Formula  Case  Theory  Remark  Result
amorphous In-Ga-Zn oxide (In:Ga:Zn = 10:1:1)  105 O atoms, defect-free, quenched sample 3  DFT (r2SCAN)  not checked against measurements; a learned potential made the glass  standard deviation of per-atom O 1s binding-energy shifts in the initial-state approximation 0.31 eV; minimum minus mean O 1s binding energy in the initial-state approximation -0.81 eV; maximum initial-state O 1s binding-energy shift relative to the mean over these atoms 1.23 eV
(110)Ge/GeO2 structure  mean line of the regular O atoms inside the amorphous GeO2 in a stack  PBEsol on HSE06 geometries  one small model of the interface  site-to-site standard deviation of the initial-state O 1s binding energy shift 0.12 eV
Al2O3-on-SiO2 dielectric stack on the (001) surface of silicon  mean line of the regular O atoms inside the amorphous SiO2 on the channel's lower face in a stack  PBEsol on HSE06 geometries  one small model of the interface  site-to-site standard deviation of the initial-state O 1s binding energy shift 0.26 eV
stack of HfO2 (monoclinic, (010) orientation) between TiN(001) electrodes with its oxygen content raised by 7.5 atoms/nm²  mean line of the regular O atoms 3 to 5.5 Å from the metal in the monoclinic HfO2(010) in a stack  PBEsol on r2SCAN geometries  one small model of the interface  site-to-site standard deviation of the initial-state O 1s binding energy shift 0.21 eV
amorphous Ga2O3  108 O atoms, defect-free quenched configuration #4  DFT (r2SCAN)  not checked against measurements; a learned potential made the glass  standard deviation of per-atom O 1s binding-energy shifts in the initial-state approximation 0.33 eV; minimum minus mean O 1s binding energy in the initial-state approximation -0.98 eV; maximum initial-state O 1s binding-energy shift relative to the mean over these atoms 0.87 eV
Al0.25Ga0.75N with SiO2 films on its polar faces  mean line of the regular O atoms inside the amorphous SiO2 in a stack  PBEsol on HSE06 geometries  one small model of the interface  site-to-site standard deviation of the initial-state O 1s binding energy shift 0.17 eV
amorphous Al2O3/amorphous SiO2 heterostructure  mean line of the regular O atoms inside the amorphous SiO2 in a stack  PBEsol on HSE06 geometries  one small model of the interface  site-to-site standard deviation of the initial-state O 1s binding energy shift 0.16 eV
HfO2/Ga-terminated GaAs(001)  mean line of the regular O atoms inside the amorphous HfO2 in a stack  PBEsol on HSE06 geometries  one small model of the interface  site-to-site standard deviation of the initial-state O 1s binding energy shift 0.25 eV
amorphous phase of In-Ga-Zn-O with 1:1:2 cation stoichiometry  90 O atoms, defect-free quenched configuration #1  DFT (r2SCAN)  not checked against measurements; a learned potential made the glass  standard deviation of per-atom O 1s binding-energy shifts in the initial-state approximation 0.34 eV; minimum minus mean O 1s binding energy in the initial-state approximation -0.84 eV; maximum initial-state O 1s binding-energy shift relative to the mean over these atoms 0.79 eV
amorphous Hf0.5Zr0.5O2 on amorphous SiO2  mean line of the regular O atoms inside the amorphous SiO2 in a stack  PBEsol on HSE06 geometries  one small model of the interface  site-to-site standard deviation of the initial-state O 1s binding energy shift 0.18 eV
ZrO2 (amorphous) contacted on both sides by TiN(001)  mean line of the regular O atoms 3 to 5.5 Å from the metal in the amorphous ZrO2 in a stack  PBEsol on r2SCAN geometries  one small model of the interface; the stack has a lower, rebuilt form  site-to-site standard deviation of the initial-state O 1s binding energy shift 0.29 eV
(001)Si/Al2O3 structure  mean line of the regular O atoms inside the amorphous Al2O3 in a stack  PBEsol on HSE06 geometries  one small model of the interface  site-to-site standard deviation of the initial-state O 1s binding energy shift 0.49 eV
HfO2 (amorphous) contacted on both sides by TaN(001)  mean line of the regular O atoms 3 to 5.5 Å from the metal in the amorphous HfO2 in a stack  PBEsol on r2SCAN geometries  one small model of the interface  site-to-site standard deviation of the initial-state O 1s binding energy shift 0.25 eV
amorphous InGaZnO4 (cooled at 270 K/ps)  96 O atoms, defect-free, quenched sample 3  DFT (r2SCAN)  not checked against measurements; a learned potential made the glass  standard deviation of per-atom O 1s binding-energy shifts in the initial-state approximation 0.42 eV; minimum minus mean O 1s binding energy in the initial-state approximation -1.25 eV; maximum initial-state O 1s binding-energy shift relative to the mean over these atoms 1.00 eV
amorphous phase of In-Ga-Zn-O with 2:1:3 cation stoichiometry  90 O atoms, defect-free quenched configuration #2  DFT (r2SCAN)  not checked against measurements; a learned potential made the glass  standard deviation of per-atom O 1s binding-energy shifts in the initial-state approximation 0.35 eV; minimum minus mean O 1s binding energy in the initial-state approximation -0.84 eV; maximum initial-state O 1s binding-energy shift relative to the mean over these atoms 0.79 eV
amorphous In-Zn oxide (In:Zn = 1:1)  90 O atoms, defect-free, quenched sample 3  DFT (r2SCAN)  not checked against measurements; a learned potential made the glass  standard deviation of per-atom O 1s binding-energy shifts in the initial-state approximation 0.30 eV; minimum minus mean O 1s binding energy in the initial-state approximation -0.78 eV; maximum initial-state O 1s binding-energy shift relative to the mean over these atoms 0.83 eV